Calculated properties

When an O vacancy near the interface of HfO2/SiO2 on the (110) surface of Si (0.3 Å into a-SiO2 from interface 2 (first SiO2-HfO2 interface), site bonded to 1 Hf and 1 Si) is calculated with DFT-r2SCAN (remark: one site in one model; shallow levels aren't counted; includes a wider rearrangement of the stack), the stable charge across the gap of Si is 2 e.

When Hf on Si's site near the interface of Hf0.5Zr0.5O2/SiO2 on Si(001) (0.1 Å from interface 2 (first SiO2/Hf0.5Zr0.5O2 interface), on the a-Hf0.5Zr0.5O2 side, 4 O in the site's coordination shell) is calculated with TASK (remark: one site in one model; shallow levels aren't counted), the stable charge across the gap of Si is 0.00 e.

We ran HISS on an O dangling bond (backed by one Si) with added F near the interface of SiO2 on Si(001) (model 2) (d_int = 3.8 Å (in a-SiO2, from interface #2)) (remark: one site in one model; shallow levels aren't counted; a lower structure may be missing; the passivant doesn't stay bonded at the defect; the defect moves or rebonds away from this site; its depth differs with its charge) and found that its stable charge across the gap of Si is -1 e.

When a V_O carrying 2 extra F atoms near the Si4O5N2/Si(001) heterointerface (d_int = 0.3 Å (in a-Si4O5N2, from interface #1)) is calculated with TASK (remark: one site in one model; shallow levels aren't counted; its depth differs with its charge), the stable charge across the gap of Si is 0.00 e.